Simulation summary

When K2InTlI6 (space group R3) is calculated with DFT (LDA), the theoretical energy band gap is 1.12 eV. We ran optB88-vdW on Ca2IrZn6 (space group No. 164) and found that its cell volume per atom is 17.9 Å^3/atom. We ran DFT-HSE06 on TiZrGe (space group Pmm2) (remark: doubtful: it includes the strain energy of another functional's geometry) and found that its formation energy per atom is -0.64 eV atom⁻¹. We ran DFT-HSE06 on CaAuZn2Si (space group No. 107) (uniaxial [100] strain of -3.6%) and found that its theoretical energy band gap is 0.00 eV.